Compound	System	Method	Remark	Result
5-layer stack of MoS2 in AbA BcB CaC BcB CaC stacking	atomic planes listed from the bottom, A/B/C for anions and a/b/c for cations	HSE06 on r2SCAN+rVV10 geometries	not checked against measurements	conduction band minimum relative to the vacuum above (at K) -4.315 eV; share of the conduction band minimum on layer 1 from the bottom 100 %; share of the conduction band minimum on layer 2 from the bottom 0.00 %; share of the conduction band minimum on layer 3 from the bottom 0.00 %; share of the conduction band minimum on layer 4 from the bottom 0.00 %; share of the conduction band minimum on layer 5 from the bottom 0.00 %
5-layer stack of WS2 in AbA CaC BcB CbC BaB stacking	atomic planes listed from the bottom, A/B/C for anions and a/b/c for cations	HSE06 on r2SCAN+rVV10 geometries	not checked against measurements	conduction band minimum relative to the vacuum above (at 0.53 of the way from Γ to K) -3.856 eV; share of the conduction band minimum on layer 1 from the bottom 3 %; share of the conduction band minimum on layer 2 from the bottom 15 %; share of the conduction band minimum on layer 3 from the bottom 38 %; share of the conduction band minimum on layer 4 from the bottom 34 %; share of the conduction band minimum on layer 5 from the bottom 9 %
5-layer stack of BN in Ab Ba Ac Ba Ab stacking	atomic planes listed from the bottom, A/B/C for anions and a/b/c for cations	r2SCAN+rVV10	not checked against measurements	conduction band minimum relative to the vacuum above (at M) -1.189 eV; share of the conduction band minimum on layer 1 from the bottom 6 %; share of the conduction band minimum on layer 2 from the bottom 21 %; share of the conduction band minimum on layer 3 from the bottom 48 %; share of the conduction band minimum on layer 4 from the bottom 21 %; share of the conduction band minimum on layer 5 from the bottom 6 %
5-layer stack of WSe2 in AbA BcB CaC AcA CbC stacking	atomic planes listed from the bottom, A/B/C for anions and a/b/c for cations	rev-vdW-DF2 with spin-orbit coupling	not checked against measurements	conduction band minimum relative to the vacuum above (at 0.56 of the way from Γ to K) -4.193 eV; share of the conduction band minimum on layer 1 from the bottom 30 %; share of the conduction band minimum on layer 2 from the bottom 40 %; share of the conduction band minimum on layer 3 from the bottom 24 %; share of the conduction band minimum on layer 4 from the bottom 6 %; share of the conduction band minimum on layer 5 from the bottom 1 %